[SevenNet-l3i5 (machine-learned potential)] RuGeO4 in Cmmm (remark: without LO-TO splitting): top zone-centre optical mode = 699 cm⁻¹